When monoclinic GaIrSe3 in P2_1/m is calculated with r2SCAN+rVV10, the effective hole mass 9° away from the [101] direction is 0.92 m₀, the effective hole mass 14° away from the [10−1] direction is 1.3 m₀ and the hole effective mass along the b axis is 1.3 m₀.

We ran r2SCAN meta-GGA on PuRuSb in P-62m and found that its saturation magnetisation μ_0M_s is 0.84 T and its spin polarization ratio at the Fermi level is 64 %.